Compound, Space group, Case, Theory, Remark, Result
orthorhombic MgSiN2, -, "Sb_Mg center, 25% Sb doping", HSE06 hybrid DFT, "doubtful: the cells may differ in a second way, such as a distortion that only some of them made, so their differences needn't come from the stated change", mean distance from the doped site to its 4 nearest neighbours 2.315 Å
orthorhombic Li6AsBi, Amm2, -, DFT-LDA, -, calculated band gap 0.18 eV
orthorhombic Fe6B2Si, Immm, "Mn_Fe center (10-fold site), 1 out of 24", HSE06 hybrid DFT, doubtful: it includes the strain energy of another functional's geometry, substitution energy 0.40 eV
monoclinic SrBaGeO4, P2_1/m, -, MS-PBEl, doubtful: it includes the strain energy of another functional's geometry, energy of formation -2.47 eV per atom